Crystal; Symmetry; System; Theory; Energy of formation [eV per atom]
HgAg2SiSeS3; Pmn2_1; -; r²SCAN+rVV10; -0.4
YAg2Al3; P6/mmm; -; r²SCAN; -0.4
Ti6O7; P-1; -; r²SCAN; -2.8
Pd3Pt4Al; I4/mmm; -; r²SCAN+rVV10; -0.4
TaMnO4; P-1; -; r²SCAN+U; -2.7
Zn2Rh3Sb; P-3m1; -; r²SCAN; -0.5
Hf2Mn; Fd-3m; no spin; r²SCAN; 0.1
Sc2Nb3Ge3; Amm2; -; r²SCAN+rVV10; -0.7
BeMgSe2; Pna2_1; -; r²SCAN; -1.2
Ga2GeO5; P-1; -; r²SCAN+rVV10; -2.0
ReSi23O48; P1; -; r²SCAN; -2.9
Tm2SrO4; Pnma; -; r²SCAN; -3.7